Simulation summary

## AsPSnZn (space group R3m, No. 160)
r²SCAN results
Zn–P nearest-neighbor distance: 2.38 Å
Sn–P nearest-neighbor distance: 2.47 Å
Zn–As nearest-neighbor distance: 2.62 Å

## pyrochlore Cd2O7Sb2
r²SCAN results
Sb–O nearest-neighbor distance: 1.97 Å
Cd–O nearest-neighbor distance: 2.23 Å

## Tl3FeCl5 (thallium iron chloride) (space group I422, No. 97)
r2SCAN+U+rVV10 results
Fe–Cl nearest-neighbor distance: 2.31 Å
Tl–Cl nearest-neighbor distance: 3.11 Å

## GeO3Ti (space group I4/m, No. 87)
r2SCAN+U+rVV10 results
Ti–O nearest-neighbor distance: 1.79 Å
Ge–O nearest-neighbor distance: 1.85 Å

## AlCrO3 (aluminum chromium oxide) (space group R-3, No. 148)
r2SCAN+U results
Al–O nearest-neighbor distance: 1.85 Å
Cr–O nearest-neighbor distance: 1.98 Å

## Ag2HgSnTeS3 (space group Cm)
r2SCAN+rVV10 results
Sn–S nearest-neighbor distance: 2.41 Å
Ag–S nearest-neighbor distance: 2.51 Å
Hg–S nearest-neighbor distance: 2.61 Å
Hg–Te nearest-neighbor distance: 2.75 Å

## SrGaAlSe4 (strontium gallium aluminum selenide) (space group P4/nbm, No. 125)
r2SCAN+rVV10 results
Al–Se nearest-neighbor distance: 2.40 Å
Ga–Se nearest-neighbor distance: 2.42 Å
Sr–Se nearest-neighbor distance: 3.26 Å

## CsMnBr3 (cesium manganese bromide) (space group P63/mmc, No. 194)
r2SCAN+U+rVV10 results
Mn–Br nearest-neighbor distance: 2.69 Å
Cs–Br nearest-neighbor distance: 3.78 Å

## Al2WO6 (aluminum tungsten oxide) (space group P-31m, No. 162)
r²SCAN results
Al–O nearest-neighbor distance: 1.89 Å
W–O nearest-neighbor distance: 1.93 Å

## C2H14CuF8N2O4V2 (space group P-1, No. 2)
r2SCAN+U+rVV10 results
Cu–O nearest-neighbor distance: 1.94 Å
Cu–F nearest-neighbor distance: 1.95 Å

## AgCd2GaS4 (space group I-42m)
r²SCAN results
Ga–S nearest-neighbor distance: 2.29 Å
Cd–S nearest-neighbor distance: 2.54 Å
Ag–S nearest-neighbor distance: 2.58 Å

## Sr6Ti3MoO14 (strontium titanium molybdenum oxide) (space group Pmm2, No. 25)
r2SCAN+U results
Mo–O nearest-neighbor distance: 1.95 Å
Ti–O nearest-neighbor distance: 1.95 Å
Sr–O nearest-neighbor distance: 2.44 Å

## La4Bi2O9 (lanthanum bismuth oxide) (space group P1, No. 1)
r²SCAN results
Bi–O nearest-neighbor distance: 2.09 Å
La–O nearest-neighbor distance: 2.28 Å

## Ba2BiScO6 (barium bismuth scandium oxide) (space group Fm-3m, No. 225)
r²SCAN results
Bi–O nearest-neighbor distance: 2.09 Å
Sc–O nearest-neighbor distance: 2.10 Å
Ba–O nearest-neighbor distance: 2.96 Å

## Na2ZnGeO4 (space group Pc)
r²SCAN results
Ge–O nearest-neighbor distance: 1.76 Å
Zn–O nearest-neighbor distance: 1.94 Å
Na–O nearest-neighbor distance: 2.25 Å

## PbZnF6 (lead zinc fluoride) (space group R-3, No. 148)
r²SCAN results
Zn–F nearest-neighbor distance: 2.01 Å
Pb–F nearest-neighbor distance: 2.08 Å